reduced-density amorphous InGaZnO4 (ρ = 5.24 g cm⁻³), O atom (bonded to 1 In, 1 Ga and 2 Zn; 2.36 Å from the defect) at an O vacancy (charge 0; the missing O was bonded to 2 Ga and 1 Zn; nearest metals Ga at 1.5 Å, Ga at 1.6 Å, Zn at 1.9 Å, Zn at 3.1 Å and Ga at 3.7 Å) / LAK on r2SCAN geometries (remark: such values missed their lab check; a learned potential made the glass) / ¹⁷O quadrupole coupling C_Q (eQV_zz/h) 2.96 MHz